{"formula": "La2Cd3Sn3O12", "sg": "No. 2", "xc": "r2SCAN meta-GGA", "remark": "or more", "hole effective mass in the heaviest direction [mₑ]": 50}
{"formula": "InBO2", "sg": "No. 167", "xc": "r2SCAN meta-GGA", "hole effective mass in the heaviest direction [mₑ]": 2.13, "splitting between the top two valence bands at the VBM [eV]": 0.64, "minimum energy separation to the next conduction band for states near the CBM [eV]": 0.00, "minimum energy spacing between the highest and second-highest valence bands near the band edge [eV]": 0.27, "magnitude of the exchange splitting of the conduction band edge [eV]": 0.00, "splitting between the spin-up and spin-down valence band maxima [eV]": 0.00}